DFT results

α-Al2O3 in #167, Ag substituting for Al (Ag(Al)), charge 0, spin 1, about C3 symmetry, nucleus: Al with 6 O at 1.82 to 1.99 Å, 3.25 Å from the atom with the most spin, mean of 3 alike by HSE06 hybrid DFT (remark: the isotropic part lacks core polarization) -> ²⁷Al isotropic hyperfine coupling constant -2.71 MHz, axial part b of the aluminum-27 hyperfine interaction (A∥ = A_iso + 2b) 0.39 MHz
aluminum nitride (AlN), complex of Be substituting for Al and Zn substituting for Al (Be(Al)–Zn(Al)), charge +1, spin 3/2, about Cs symmetry, nucleus: Al with 4 N at 1.87 to 1.90 Å, 1.89 Å from the atom with the most spin, mean of 2 alike by r2SCAN on HSE06 geometries (remark: a lower, rearranged state exists; a state with opposed spins is lower; the ground state is unsure; the isotropic part lacks core polarization) -> ²⁷Al isotropic hyperfine coupling constant -9.13 MHz, axial part b of the aluminum-27 hyperfine interaction (A∥ = A_iso + 2b) 0.29 MHz